NbO7Sr2Ta (space group Cm), biaxially strained by -1.5% in the (001) plane | DFT (r2SCAN) | volume: 18 Å³ per atom
Ge2TaV2Zr (space group P4mm) | hybrid DFT (HSE06) | lowest Γ-point phonon frequency excluding acoustic modes (imaginary reported as negative): 99.36 cm^-1
LiSe2Y (space group P-3m1) | DFT (PBEsol) | hole effective mass (harmonic mean over directions): 0.403 m0 | G_VRH: 27.63 GPa | isotropic Young's modulus in the Voigt–Reuss–Hill (VRH) scheme: 68.02 GPa | second-order elastic constant C11: 99.26 GPa | second-order elastic constant C12: 30.14 GPa
Al2S2Te (space group I41md) | hybrid DFT (HSE06) | hole effective mass (harmonic mean over directions): 1.721 m0 | G_VRH: 21.35 GPa | isotropic Young's modulus in the Voigt–Reuss–Hill (VRH) scheme: 51.54 GPa | second-order elastic constant C11: 65.65 GPa | second-order elastic constant C12: 9.39 GPa | second-order elastic constant C13: 15.23 GPa
As2K2MgZn (space group P-4m2) | PET-OMAD-S (machine-learned potential) | heat of formation: -0.6 eV/atom
Mg4O5Zn (space group Immm), under 8 GPa pressure | DFT (r2SCAN) | a-axis length: 2.939 Å | b: 4.152 Å | lattice parameter c: 14.69 Å | calculated density: 4.496 g cm⁻³ | average nearest-neighbor distance ⟨d_NN⟩: 2.066 Å | shortest Mg–neighbor distance in the first coordination shell: 2.055 Å
vulcanite CuTe (space group Pmmn), +3% biaxial strain in the (001) plane | r²SCAN+rVV10 (remark: doubtful) | elastic strain energy: 9.858 meV per atom
LuPdCuSn (space group F-43m) | PET-MAD-S 1.6 (machine-learned potential) | G_VRH: 35.69 GPa | isotropic Young's modulus in the Voigt–Reuss–Hill (VRH) scheme: 96.30 GPa | second-order elastic constant C11: 133.6 GPa | second-order elastic constant C12: 92.57 GPa | second-order elastic constant C44: 51.73 GPa | Poisson's ratio ν_H in the Hill approximation: 0.349
Mo3N5Zr2 (space group P-6m2) | PET-MAD-S 1.6 (machine-learned potential) (remark: without LO-TO splitting) | top zone-centre optical mode: 604 cm^-1
Be2LiNaSb2 (space group P-3m1) | PET-OMAD-S (machine-learned potential) | second-order elastic constant C44: 9.06 GPa | Poisson's ratio ν_H in the Hill approximation: 0.272 | longitudinal wave speed c_L in a polycrystal: 3.894 km/s | transverse elastic wave velocity in the polycrystal: 2.179 km/s | Debye temperature from elastic constants: 268.8 K
quaternary Heusler CoCrFeGe (space group F-43m) | PBEsol+SOC | N(E) within ~0.2 eV of E_F: 0.757 states/eV per atom | maximum local spin moment: 1.722 μ_B | largest magnitude of the atomic orbital moment μ_L: 0.030 μ_B
Au2SbTe (space group P-6m2), on the lattice of Cu2SbTe | LDA (VWN) | N(E) within ~0.2 eV of E_F: 0.338 states/eV per atom